Q: What does r2SCAN on HSE06 geometries give for a Hf self-interstitial in m-HfO₂ (charge +3, spin 1/2, about C1 symmetry, nucleus: O with 4 Hf at 2.03 to 2.29 Å, 4.29 Å from the atom with the most spin) (remark: in a test radical the isotropic part was over 25% off the all-electron value)?
A: The Fermi contact hyperfine coupling a_iso of ¹⁷O is -3.12 MHz and the electron–nuclear dipolar coupling constant T for ¹⁷O (A∥ = A_iso + 2T) is -3.29 MHz.

Task: estimate the r2SCAN on HSE06 geometries result for F on O's site next to interstitial H in alpha-Al2O3 (R-3c) (charge +1, spin 1/2, about C1 symmetry, nucleus: O with 4 Al at 1.86 to 2.00 Å and 1 H at 2.00 Å, 2.0 Å from the atom with the most spin) (remark: this charge is never the stable one; in a test radical the isotropic part was over 25% off the all-electron value).
Answer: Fermi contact hyperfine coupling a_iso of ¹⁷O -51.5 MHz and electron–nuclear dipolar coupling constant T for ¹⁷O (A∥ = A_iso + 2T) -12.7 MHz

Q: What does PBEsol on HSE06 geometries give for Al at the Si position in α-quartz SiO₂ (P3₂21) (charge 0, spin 1/2, about C1 symmetry, nucleus: O with 1 Si at 1.67 Å and 1 Al at 1.83 Å, with the most spin) (remark: HSE06, which gave the structure, may spread the hole too far)?
A: The Fermi contact hyperfine coupling a_iso of ¹⁷O is -16.1 MHz, the electron–nuclear dipolar coupling constant T for ¹⁷O (A∥ = A_iso + 2T) is -67.4 MHz, the electric quadrupole interaction constant eQV_zz/h of O-17 is -5.82 MHz and the integrated spin magnetization in the atom's Voronoi volume is 0.450 electrons.